- BaGeTeO₆ [P312], gap: G0W0: derived from HSE06, and from the Bethe-Salpeter equation (on r2SCAN's bands, from G0W0's gap), with any spin-orbit correction E_opt (lowest bright exciton, with any SOC correction) 5.65 eV
- CsBeF₃ [Pnma]: derived from HSE06, and from the Bethe-Salpeter equation (on r2SCAN's bands, from G0W0's gap), with any spin-orbit correction E_opt (lowest bright exciton, with any SOC correction) 10.09 eV
- Mg₄Nb₆O₁₉ [I23]: derived from HSE06, and from the Bethe-Salpeter equation (on r2SCAN's bands, from G0W0's gap), with any spin-orbit correction E_opt (lowest bright exciton, with any SOC correction) 3.56 eV
- β-ZnMoO₄: derived from HSE06, and from the Bethe-Salpeter equation (on r2SCAN's bands, from G0W0's gap), with any spin-orbit correction E_opt (lowest bright exciton, with any SOC correction) 3.22 eV